Calculated properties

According to HSE06 ΔSCF on r2SCAN+rVV10 geometries, a surface Al atom (bonded to 3 N, and to F of the adsorbate; 0.1 Å above the adsorbate-free surface's top heavy atom; one of 3 alike) beside reacted hexafluorobutadiene (split into 3 × F (on Al) and C4F3 (on Al and N)) on clean AlN(10-10) surface (coverage 1.08 per nm²) (remark: its lab check passed, but had no case like this; its calibration, in a metal, may not carry over; other products may be lower) has a core-level Al 2p3/2 binding energy (from the vacuum level of the adsorbate-free surface, calibrated to one measured line) of 77.96 eV.
According to PBEsol ΔSCF on r2SCAN+rVV10 geometries, a surface Al atom (bonded to 7 Al, and to N of the adsorbate; level with the adsorbate-free surface's top heavy atom) beside the adsorbed product of the step N2H4 → NHNH2* + H* (N2H4 dissociates at a bond to H) on clean Al(111) (coverage 0.91 per nm²) (remark: its lab check passed, but had no case like this; the product may have lower forms) has a core-level Al 2p3/2 binding energy (from the Fermi level, calibrated to one measured line) of 72.95 eV and a core-level Al 2p3/2 binding-energy shift (relative to the substrate's own line) of 0.30 eV.
According to HSE06 ΔSCF on r2SCAN+rVV10 geometries, a surface Al atom (bonded to 4 O; 3.0 Å below the adsorbate-free surface's top heavy atom) beside reacted ZrCp(NMe2)3 (turned into C11H24N3Zr (with H from the slab, on O)) on amorphous Al2O3 with 7.2 OH per nm² (coverage 0.45 per nm²) (remark: its lab check passed, but had no case like this; one small patch, and a learned potential made the glass; the surface is metastable, as it has a lower form; its calibration, in a metal, may not carry over; other products may be lower) has a core-level Al 2p3/2 binding energy (from the vacuum level of the adsorbate-free surface, calibrated to one measured line) of 79.35 eV.